Simulation summary

Compound	Theory	Remark	n-SBH [eV]	p-SBH [eV]
K on top of InP (100)	r²SCAN with HSE06 band edges	this method failed a lab check: a barrier's change between two contacts on one III–V crystal; this method failed a lab check: a barrier's change between two nitrides or other such compounds on Si or Ge	0.552	0.785